{"formula": "K₃TaO₈", "sg": "I4̄2m, No. 121", "case": "neutral V_O center (5-fold site), 24-atom cell", "xc": "r2SCAN meta-GGA", "mean outward NN displacement Δr around the defect [angstrom]": -0.615, "maximum change in position of a host atom [angstrom]": 0.615}
{"formula": "ordered W₀.₅Mo₀.₅Se₂", "sg": "P6̄m2, No. 187", "case": "neutral W_Se center (next to 3 W), 24-atom cell", "xc": "rev-vdW-DF2", "mean outward NN displacement Δr around the defect [angstrom]": -0.159, "maximum change in position of a host atom [angstrom]": 0.159}
{"formula": "w-boron nitride", "sg": "P6₃mc, No. 186", "case": "neutral V_B center, under +1.5% of biaxial strain in the (0001) plane, 48-atom cell", "xc": "DFT (PBE)", "mean outward NN displacement Δr around the defect [angstrom]": 0.164, "maximum change in position of a host atom [angstrom]": 0.175}
{"formula": "BaAl₄", "sg": "I4/mmm, No. 139", "case": "neutral V_Al center (5-fold site), 45-atom cell", "xc": "r2SCAN meta-GGA", "mean outward NN displacement Δr around the defect [angstrom]": -0.027, "maximum change in position of a host atom [angstrom]": 0.113}
{"formula": "ordered Hf₀.₅Zr₀.₅O₂", "sg": "P4̄m2, No. 115", "case": "neutral V_Zr center, under +2.4% of biaxial strain in the (001) plane, 24-atom cell", "xc": "DFT (PBE)", "mean outward NN displacement Δr around the defect [angstrom]": 0.146, "maximum change in position of a host atom [angstrom]": 0.213}
{"formula": "ZrMoSi", "sg": "Fmmm", "case": "neutral Mo vacancy, 24-atom cell", "xc": "DFT (PBE)", "mean outward NN displacement Δr around the defect [angstrom]": 0.004, "maximum change in position of a host atom [angstrom]": 0.113}
{"formula": "GeBi₄Te₇", "sg": "P3̄m1, No. 164", "case": "neutral Ge_Bi center (site 2 of 2), 36-atom cell", "xc": "rev-vdW-DF2", "mean outward NN displacement Δr around the defect [angstrom]": -0.116, "maximum change in position of a host atom [angstrom]": 0.169}
{"formula": "SnGeSi", "sg": "P3m1", "case": "neutral Si vacancy (next to 4 Sn), 24-atom cell", "xc": "DFT (PBEsol)", "mean outward NN displacement Δr around the defect [angstrom]": -0.229, "maximum change in position of a host atom [angstrom]": 0.451}
{"formula": "TaW₂MoSe₈", "sg": "Pmm2, No. 25", "case": "neutral Ta_W center (site 1 of 2), 24-atom cell", "xc": "PBE+D3(BJ)", "mean outward NN displacement Δr around the defect [angstrom]": 0.029, "maximum change in position of a host atom [angstrom]": 0.056}
{"formula": "ordered Ga₀.₅Al₀.₅N", "sg": "P3m1, No. 156", "case": "neutral V_Al center (site 3 of 3), 48-atom cell", "xc": "DFT (PBE)", "mean outward NN displacement Δr around the defect [angstrom]": 0.234, "maximum change in position of a host atom [angstrom]": 0.252}
{"formula": "ordered Mg₀.₅Zn₀.₅O", "sg": "Pmn2₁, No. 31", "case": "neutral V_Zn center, under +2% of biaxial strain in the (001) plane ({0001} on the underlying hexagonal axes), 32-atom cell", "xc": "DFT (PBEsol)", "mean outward NN displacement Δr around the defect [angstrom]": 0.234, "maximum change in position of a host atom [angstrom]": 0.258}
{"formula": "YTaW₄", "sg": "F4̄3m, No. 216", "case": "neutral Ta_W center, 24-atom cell", "xc": "DFT (PBEsol)", "mean outward NN displacement Δr around the defect [angstrom]": 0.020, "maximum change in position of a host atom [angstrom]": 0.023}
{"formula": "Zn3SeTe2", "sg": "P3m1", "case": "neutral Te vacancy (site 3 of 4), 36-atom cell", "xc": "r2SCAN meta-GGA", "mean outward NN displacement Δr around the defect [angstrom]": -0.417, "maximum change in position of a host atom [angstrom]": 0.827}
{"formula": "Li4Cd2PbSn", "sg": "R-3m", "case": "neutral Li vacancy (14-fold site), 32-atom cell", "xc": "DFT (PBE)", "mean outward NN displacement Δr around the defect [angstrom]": -0.054, "maximum change in position of a host atom [angstrom]": 0.241}
{"formula": "Fe₃Ag", "sg": "Pm3̄m, No. 221", "case": "neutral Fe_Ag center, 32-atom cell", "xc": "DFT (PBEsol)", "mean outward NN displacement Δr around the defect [angstrom]": -0.050, "maximum change in position of a host atom [angstrom]": 0.050}
{"formula": "yttrium tetraboride", "sg": "P4/mbm, No. 127", "case": "neutral V_B center (site 1 of 3), 40-atom cell", "xc": "r2SCAN meta-GGA", "mean outward NN displacement Δr around the defect [angstrom]": 0.036, "maximum change in position of a host atom [angstrom]": 0.262}
{"formula": "full-Heusler NbFe₂Al", "sg": "Fm3̄m, No. 225", "case": "neutral V_Nb center, 32-atom cell", "xc": "DFT (PBE)", "mean outward NN displacement Δr around the defect [angstrom]": -0.044, "maximum change in position of a host atom [angstrom]": 0.044}
{"formula": "Cs₄PBr", "sg": "R3̄m, No. 166", "case": "neutral V_Cs center (next to 1 Br, 6 Cs and 3 P), 24-atom cell", "xc": "DFT (PBE)", "mean outward NN displacement Δr around the defect [angstrom]": -0.159, "maximum change in position of a host atom [angstrom]": 0.545}
{"formula": "ordered Sn₀.₂₅Ge₀.₇₅Se₀.₅Te₀.₅", "sg": "R3m, No. 160", "case": "neutral V_Se center (next to 3 Ge and 3 Sn), 32-atom cell", "xc": "rev-vdW-DF2", "mean outward NN displacement Δr around the defect [angstrom]": -0.137, "maximum change in position of a host atom [angstrom]": 0.226}
{"formula": "rhombohedral Bi", "sg": "R-3m", "case": "neutral Bi vacancy, 32-atom cell", "xc": "DFT (PBE)", "mean outward NN displacement Δr around the defect [angstrom]": -0.455, "maximum change in position of a host atom [angstrom]": 0.482}
{"formula": "TiNbCo₄", "sg": "F4̄3m, No. 216", "case": "neutral Nb_Co center, 24-atom cell", "xc": "DFT (PBEsol)", "mean outward NN displacement Δr around the defect [angstrom]": 0.040, "maximum change in position of a host atom [angstrom]": 0.119}
{"formula": "MgCdHgSe₃", "sg": "P3m1, No. 156", "case": "neutral V_Mg center, 24-atom cell", "xc": "r2SCAN meta-GGA", "mean outward NN displacement Δr around the defect [angstrom]": -0.065, "maximum change in position of a host atom [angstrom]": 0.190}
{"formula": "Cd₆Se₅Te", "sg": "P3m1, No. 156", "case": "neutral V_Se center (site 2 of 5), 36-atom cell", "xc": "DFT (PBEsol)", "mean outward NN displacement Δr around the defect [angstrom]": -0.459, "maximum change in position of a host atom [angstrom]": 1.002}
{"formula": "Si6C5Ge", "sg": "P1", "case": "neutral Si vacancy (site 2 of 6), 36-atom cell", "xc": "DFT (PBEsol)", "mean outward NN displacement Δr around the defect [angstrom]": 0.281, "maximum change in position of a host atom [angstrom]": 0.293}
{"formula": "ordered Hf₀.₇₅Zr₀.₂₅C", "sg": "Cmmm, No. 65", "case": "neutral V_C center (next to 4 Hf and 2 Zr), 32-atom cell", "xc": "DFT (PBEsol)", "mean outward NN displacement Δr around the defect [angstrom]": 0.074, "maximum change in position of a host atom [angstrom]": 0.096}
{"formula": "Sc2GaBi3", "sg": "P-6m2", "case": "neutral Bi vacancy (7-fold site), 24-atom cell", "xc": "DFT (PBE)", "mean outward NN displacement Δr around the defect [angstrom]": -0.022, "maximum change in position of a host atom [angstrom]": 0.352}
{"formula": "TaNb₂C₃", "sg": "P2/m, No. 10", "case": "neutral V_Ta center, 24-atom cell", "xc": "r2SCAN meta-GGA", "mean outward NN displacement Δr around the defect [angstrom]": 0.060, "maximum change in position of a host atom [angstrom]": 0.099}
{"formula": "TiSn3S6Se2", "sg": "Cm", "case": "neutral S-on-Sn antisite (next to 5 S and 1 Se), 24-atom cell", "xc": "DFT (PBE)", "mean outward NN displacement Δr around the defect [angstrom]": -0.022, "maximum change in position of a host atom [angstrom]": 0.291}
{"formula": "PtPdSi₂", "sg": "P2₁/m, No. 11", "case": "neutral Pt_Pd center, 32-atom cell", "xc": "DFT (PBE)", "mean outward NN displacement Δr around the defect [angstrom]": 0.005, "maximum change in position of a host atom [angstrom]": 0.047}
{"formula": "yttrium oxide", "sg": "R3̄c, No. 167", "case": "neutral V_O center, 30-atom cell", "xc": "r2SCAN meta-GGA", "mean outward NN displacement Δr around the defect [angstrom]": 0.055, "maximum change in position of a host atom [angstrom]": 0.090}
{"formula": "GeTiO₄", "sg": "F4̄3m, No. 216", "case": "neutral Ti_Ge center, 24-atom cell", "xc": "DFT (PBEsol)", "mean outward NN displacement Δr around the defect [angstrom]": 0.060, "maximum change in position of a host atom [angstrom]": 0.277}
{"formula": "PtNi₃Si₄", "sg": "Pm, No. 6", "case": "neutral V_Ni center (site 3 of 3), 32-atom cell", "xc": "DFT (PBE)", "mean outward NN displacement Δr around the defect [angstrom]": -0.033, "maximum change in position of a host atom [angstrom]": 0.129}